compound  system  functional  remark  ΔE vs. 0.75 BaTiO3 (perovskite) + 0.25 LaGaO3 (perovskite) [meV per formula unit]
perovskite BaTiO3 with 2 La for Ba and 2 Ga for Ti in 8 formula units  one quasi-random cell, stress-free  DFT (LDA)  not checked against measurements  16.0